At the r2SCAN+rVV10 level, C₁₂H₁₇NOZn (P-1, triclinic) shows a hole effective mass at 8° from the b axis of 4.5 m0, a hole eff. mass (20° from [1−11]) of 15 m0 and a hole eff. mass (14° from [10−1]) of 32 m0.
At the r2SCAN+rVV10 level, C₉H₁₂N₂O₅ (P2₁, monoclinic) shows a hole effective mass at 3° from the a axis of 12 m0 and a hole effective mass along the b axis of 13 m0.
At the r2SCAN+rVV10 level, Cs₄HTeI (I4mm, tetragonal) shows an ab-plane hole mass of 1.8 m0.
At the r2SCAN+rVV10 level, CsKPbCl₄ (I4mm, tetragonal) shows an ab-plane hole mass of 0.30 m0.
According to DFT-r2SCAN, Na₂Sn(C₂O₄)₂ (C2/c, monoclinic) has a hole effective mass at 2° from the a axis of 1.8 m0, a hole effective mass along the b axis of 9.4 m0 and a mh* (2° from c*) of 26 m0.
According to DFT-r2SCAN, Mg₃₀CdZnO₃₂ (P4/mmm, tetragonal) has an ab-plane hole mass of 12 m0 and an effective mass of holes in the c direction of 0.64 m0.
According to r2SCAN+rVV10, AlTeI (C2/m, monoclinic) has a hole effective mass along the b axis of 0.39 m0, a mh* (13° from c*) of 2.1 m0 and a hole effective mass at 13° from the a axis of 2.4 m0.
According to DFT-r2SCAN, BiCd2O2(PO4) (Cmc21) has an effective mass of holes in the c direction of 0.74 m0 and a hole effective mass along the b axis of 27 m0.